DFT (r2SCAN) run on low-density amorphous InGaZnO4 (4.75 g/cm³), O atom (neighbours Zn at 1.94 Å (which has 3 O), Zn at 2.06 Å (3 O), In at 2.20 Å (5 O), In at 2.21 Å (5 O); 2.78 Å from the defect) at an O vacancy (charge +2; the missing O was bonded to 1 In and 3 Zn; nearest metals In at 2.0 Å, Zn at 2.0 Å, Zn at 2.3 Å, Zn at 3.1 Å and Zn at 3.2 Å) (remark: not checked against measurements; a learned potential made the glass; without the cell's charged background, about 0.2 eV higher per unit of positive charge; with the core hole its sign may differ) finished: initial-state O 1s binding-energy shift (relative to its element's mean in the defect-free film) = 0.70 eV, initial-state O 1s binding-energy shift (relative to the same atom without the defect) = 0.72 eV